Simulation summary

Au8Ga2Sn [C2/m] by DFT (r2SCAN) → unscreened plasma energy of free electrons 6.10 eV, least unscreened plasma energy over polarisations 5.75 eV, lowest plasmon 10.72 eV, plasmonic quality −ε1/ε2 at 633 nm 1.1, sunlight absorbed by an opaque piece 24 %, daylight through a 10 nm film 25 %
MgRhPt6 [No. 123] by DFT (r2SCAN) → unscreened plasma energy of free electrons 5.60 eV, least unscreened plasma energy over polarisations 5.52 eV, plasmonic quality −ε1/ε2 at 633 nm 0.73, sunlight absorbed by an opaque piece 26 %, daylight through a 10 nm film 17 %, width of hyperbolic range 0.00 eV
Ag2BiTe3 [No. 63] by r²SCAN+rVV10 → unscreened plasma energy of free electrons 3.93 eV, least unscreened plasma energy over polarisations 3.52 eV, lowest plasmon 14.71 eV, plasmonic quality −ε1/ε2 at 633 nm 0.02, sunlight absorbed by an opaque piece 37 %, daylight through a 10 nm film 26 %
Sc4TeSe2 [Cmcm] by DFT (r2SCAN) → unscreened plasma energy of free electrons 2.22 eV, least unscreened plasma energy over polarisations 2.03 eV, lowest plasmon 17.18 eV, plasmonic quality −ε1/ε2 at 633 nm 0.30, sunlight absorbed by an opaque piece 46 %, daylight through a 10 nm film 40 %